Calculated properties

When H atom adsorption on the (111) surface of copper (Cu) (space group Fm3̄m, cubic) (unreconstructed vicinal (332), close-packed B-type steps (triangular microfacet), terrace width 11.7 Å, one H per 7.6 Å of step length, H in an fcc site at the step, bound to 2 step-edge and 1 terrace Cu) is calculated with RPBE on rescaled PBEsol geometries (remark: not checked against measurements; sensitive to the k-mesh), the E − E(most stable terrace site) is -0.07 eV.
When N atom adsorption on the (0001) surface of ruthenium (Ru) (space group P6₃/mmc, hexagonal) (N adsorbed in an hcp hollow at the close-packed B-type step ({111}-like microfacet) and coordinated to 1 edge and 2 terrace Ru, one adsorbate per 8.1 Å of step, unreconstructed stepped (011̄9) surface, alternating A- and B-type steps, average terrace width 10.5 Å) is calculated with RPBE on rescaled PBEsol geometries (remark: not checked against measurements), the E − E(most stable terrace site) is 0.30 eV.